DFT results

uncovered (110) face of tantalum, surface Ta atom (bonded to H and 10 Ta, and to Si of the adsorbate; 0.1 Å above the adsorbate-free surface's top heavy atom; Ta-Ta 2.82 to 3.37 Å, Ta-adsorbate Si 2.84 Å) beside reacted SiH3(NiPr2) (split into C6H14NSi (on Ta) and 3 × H (on Ta)), θ = 0.81 nm⁻² / r2SCAN on r2SCAN+rVV10 geometries (remark: other products may be lower) / ground-state partial charge on Ta from Bader analysis: 0.31 e / net Bader charge of the core-ionized tantalum atom, core-hole charge included: -0.42 e